1. aqueous [AuBr2(H2O)2]⁺ ion, four-coordinate square planar, total spin 0: B3LYP-D4/C-PCM with no outer waters bond length from Au to Br 2.411 Å, bond length from Au to water 2.120 Å